{"compound": "ordered IrIn₀.₂Ga₀.₈", "space_group": "#123", "method": "LDA", "mean density of states in a window of roughly ±0.2 eV centred on E_F [states/eV per atom]": 0.282}
{"compound": "Ba₂AgZn₃Sb₄", "space_group": "#21", "system": "Au-for-Zn substitution (AuZn) (4-fold site), 1 out of 9", "method": "r2SCAN", "remark": "doubtful: the cells may differ in a second way, such as a distortion that only some of them made, so their differences needn't come from the stated change", "mean density of states in a window of roughly ±0.4 eV centred on E_F [states/eV per atom]": 0.208}
{"compound": "Ra₂CdBi₂", "space_group": "#15", "system": "Li-for-Cd substitution (LiCd), 1 out of 6", "method": "r2SCAN+SOC", "remark": "doubtful: it includes the strain energy of another functional's geometry", "substitution energy [eV]": -0.68}
{"compound": "Fe₂CoPt₃", "space_group": "#10", "method": "PBEsol", "average volume per atom [Å^3/atom]": 13.3}